Simulation summary

At the DFT-HSE06 level, Pt3In (I4/mmm) shows a DOS within ~0.2 eV of EF of 0.559 states/eV per atom and a Fermi velocity averaged over the Fermi surface of 5.351 10⁵ m/s.
According to DFT-r2SCAN, AgBPt2 (P21/m) has a DOS within ~0.2 eV of EF of 0.235 states/eV per atom.
According to DFT-PBEsol, Co4Ga3Zn (R-3m) has a DOS within ~0.2 eV of EF of 0.339 states/eV per atom, a Voigt–Reuss–Hill shear modulus of 98.35 GPa, a Young's modulus E in the Hill approximation of 253.3 GPa, a C11 of 352.0 GPa, a C12 of 134.8 GPa and a C13 of 110.7 GPa.
According to DFT-r2SCAN, AlCNbZr (P-6m2) has a DOS within ~0.2 eV of EF of 0.371 states/eV per atom.
According to WC, a (100) film of BaInP (about 8 Å thick (on the ordered crystal's own axes), with Sr for the outermost Ba) (remark: doubtful) has a DOS within ~0.2 eV of EF of 0.312 states/eV per atom.
At the BEEF-vdW level, the (001) face of Cu2In5Sr (C2/m) (film thickness 12.1 Å) shows a DOS within ~0.2 eV of EF of 0.419 states/eV per atom.
According to r2SCAN-L, the (0001) face of MoV4 (R-3m) (film thickness 13.0 Å) has a DOS within ~0.2 eV of EF of 1.580 states/eV per atom.
At the MGGAC level, a (101) surface slab of Mg5Y (approximately 13 Å in thickness, {301}-oriented with respect to the parent tetragonal axes) shows a DOS within ~0.2 eV of EF of 0.633 states/eV per atom.
At the HSE12s level, a (110) surface slab of PdPt8 (~12 Å slab cut parallel to {100} of the cubic parent structure, with Ir occupying the outermost Pt sites) shows a DOS within ~0.2 eV of EF of 0.842 states/eV per atom.
According to r2SCAN+SOC, the (100) surface of BaMgAu (P4/nmm) (13.4 Å film) (remark: doubtful) has a DOS within ~0.2 eV of EF of 0.753 states/eV per atom.
At the AM05 level, the (010) surface of WRhPt3Ni (Cmcm) (14.0 Å film) shows a DOS within ~0.2 eV of EF of 1.117 states/eV per atom.
According to DFT-HSE06, Ga3V (I4/mmm) has a DOS within ~0.2 eV of EF of 0.116 states/eV per atom.
At the DFT-PBEsol level, the (110) face of MnNbRuTi (P4mm) (film thickness 19.3 Å) shows a DOS within ~0.2 eV of EF of 0.527 states/eV per atom.
According to DFT-PBEsol, the (10-10) surface of MgAu2AgAl2 (P-3m1) (7.8 Å film) has a DOS within ~0.2 eV of EF of 0.268 states/eV per atom.
At the OFR2 level, AuCa6Sb2 (P-62m) shows a DOS within ~0.2 eV of EF of 0.282 states/eV per atom.
At the rMS-RPBEl level, the (10-11) face of Se2Y3 (R-3c) (film thickness 11.3 Å) shows a DOS within ~0.2 eV of EF of 0.814 states/eV per atom.